DFT results

When ordered Mg₀.₅Cd₀.₅O (P-4m2) is calculated with SCAN, the highest zone-centre vibration of the computed cell is 525.5 cm⁻¹ and the energy of mixing from CdO and MgO in the F-43m structure is 6.016 meV/atom.